YbPSe4 in P-1 | r2SCAN+rVV10 | largest on-site spin moment (sphere-integrated): 0.59 μB
CaCo6P4 in P-6m2 | r2SCAN | largest on-site spin moment (sphere-integrated): 0.64 μB
Ti10VBi5 in I422 | r2SCAN | largest on-site spin moment (sphere-integrated): 1.51 μB
Ba3AgRu2O9 in P-3m1 | r2SCAN | largest on-site spin moment (sphere-integrated): 1.23 μB